{"formula": "InAlP2 (space group P-4m2) in which Ge replaces 3.12% of the In atoms (3.4×10²⁰ cm⁻³)", "case": "ordered alloy, periodically repeated neutral dopants, lattice constants fixed at the undoped r2SCAN values, no SOC", "xc": "LAK on r2SCAN geometries", "remark": "not checked against measurements", "calculated band centre of the majority-spin Ge s impurity band in the band gap above the VBM [eV]": 1.83, "calculated bottom of the majority-spin Ge s level in the gap above the valence band edge [eV]": 1.58, "calculated E_top(Ge s, majority spin, in gap) − E_VBM [eV]": 1.92, "fractional occupation of the majority-spin Ge s level within the gap [%]": 98, "Ge character of the majority-spin Ge s level in the band gap [%]": 28}